DFT results

PW91 predicts that a 2D sheet of In<sub>3</sub>AlGa<sub>2</sub>Se<sub>6</sub> (+1.2% biaxial strain in its plane) (remark: doubtful) has a CBM depth below vacuum of 4.29 eV.